| Formula | System | Method | Remark | Enthalpy relative to the separated reactants at 298 K [kJ/mol] |
|---|---|---|---|---|
| an intermediate of the gas-phase ligand exchange Ir(acac)(CO)2 + TiCl4 → IrCl(CO)2 + Ti(acac)Cl3 | singlet, with both the old and the new bonds; acac: acetylacetonate | ωB97M-V//ωB97X-D3(BJ) | not checked against measurements | -53.2 |